Simulation summary

Within r²SCAN + T-matrix and Boltzmann transport, Ta on Si's site in 3C-SiC (F-43m) (charge +1, no free-carrier scattering, 1e20 defects/cm³) (remark: this method missed its lab check on dopants that give free carriers; the defect's scattering is probably a little low) is found to have a mean phonon relaxation rate due to defect scattering at 2 THz of 3.6 ns⁻¹, a mean phonon relaxation rate due to defect scattering at 3 THz of 58 ns⁻¹, a mean phonon relaxation rate due to defect scattering at 4 THz of 890 ns⁻¹, a mean phonon relaxation rate due to defect scattering at 6 THz of 120 ns⁻¹, a mean phonon relaxation rate due to defect scattering at 8 THz of 86 ns⁻¹ and a mean phonon relaxation rate due to defect scattering at 12 THz of 72 ns⁻¹.